First-principles data

crystal & space group & case & method & density of states within about 0.4 eV of the Fermi level [states/eV per atom] \\
\hline
Sr3Pd4Bi2Sb2 & P-3m1 & In substituting for Bi, 1 in 8 & DFT-PBEsol & 0.359 \\
Ta2Mo9 & P-1 & Nb substituting for Ta, 1 in 6 & BEEF-vdW & 0.531 \\